First-principles data

Task: estimate the r²SCAN+rVV10 result for a S dopant on an O site (SO) (site 2 of 4) in Sc3AlO6 [Cmc21, no. 36] (4.17% S substitution).
Answer: calculated widest band gap in the vicinity of the Fermi level 4.256 eV and calculated E_LUMO − E_HOMO 4.256 eV